Calculated properties

crystal & space group & case & theory & remark & result & measured \\
\hline
ordered Mg$_{0.4}$Cd$_{0.2}$Hg$_{0.4}$S & No. 119 & - & SevenNet-l3i5+D3(BJ) (machine-learned potential) & without LO-TO splitting & highest-frequency Γ mode without LO–TO splitting 348 1/cm & - \\
LiF & I4/mmm & Zn substituting for Li, under +0.5% of biaxial strain in the (001) plane, 1 in 16 & PBE & - & unit-cell edge length a 2.885 angstrom; lattice parameter c 4.240 angstrom; average of the 6 shortest interatomic distances from the doping site 2.251 angstrom; volume change per atom 4.609 % & - \\
CuAu-I Al$_{0.5}$Ga$_{0.5}$As & - & - & HSE06 & - & theoretical VBM–CBM gap 1.88 eV & - \\
SnPtS$_{4}$ & No. 12 & - & rev-vdW-DF2 & - & mean interlayer d-spacing 5.549 angstrom & - \\
SnGe3I8 & R-3m & - & LDA & - & E$_{form}$ -0.72 eV atom⁻¹ & - \\
(110) B2 NiAl surface & - & t$_{film}$ = 12.1 Å & PBE & doubtful: it includes the strain energy of another functional's geometry & γ$_{surf}$ 1.52 J/m^2 & - \\
AlPO$_{4}$ & No. 82 & neutral point defect Al$_{P}$, 48-atom supercell at -1.5% (001) epitaxial strain & LDA & - & total magnetic moment per cell 2 μB; highest spin moment of any atom 0.502 μB & - \\
w-AlN & - & - & r2SCAN+D3(BJ) & doubtful: it includes the strain energy of another functional's geometry & E$_{form}$ -1.73 eV atom⁻¹ & formation enthalpy -1.648 eV/atom (298.15 K) \\
Mg$_{3}$Li$_{2}$Au & No. 164 & - & MACE-MPA-0 (machine-learned potential) & - & bulk modulus B 42 GPa & - \\
ordered CdSe$_{0.8}$Te$_{0.2}$ & No. 119 & - & PBE & - & bulk modulus B 43 GPa & - \\
ScGa2AlO6 & Cm & neutral Ga vacancy (site 2 of 2), 30-atom cell, from the pure elements & revPBE & doubtful: it includes the strain energy of another functional's geometry & formation enthalpy 8.13 eV & - \\
tausonite (SrTiO$_{3}$) & - & point defect Ta$_{Ti}$, 1 out of 8 & PBEsol & doubtful: it includes the strain energy of another functional's geometry & energy of substitution 0.60 eV & - \\
Y$_{3}$ScIn$_{2}$N$_{6}$ & No. 47 & neutral point defect V$_{N}$ (next to 4 In and 2 Y), periodic cell with 24 atoms & r2SCAN & - & average nearest-neighbor outward relaxation at the defect site 0.032 angstrom; maximum displacement of a host atom from its unrelaxed position 0.131 angstrom & - \\
Co$_{2}$Cu & No. 139 & - & SevenNet-l3i5 (machine-learned potential) & without LO-TO splitting & highest-frequency Γ mode without LO–TO splitting 285 1/cm & - \\
(11$\bar{2}$0) ordered AlP$_{0.5}$As$_{0.5}$ surface & No. 160 & t$_{film}$ = 5.9 Å & PBEsol & - & ionisation energy 5.46 eV & - \\
Mo$_{3}$S$_{5}$Se & No. 8 & sheet, 1 monolayer & LDA & doubtful & ionisation energy 6.06 eV & - \\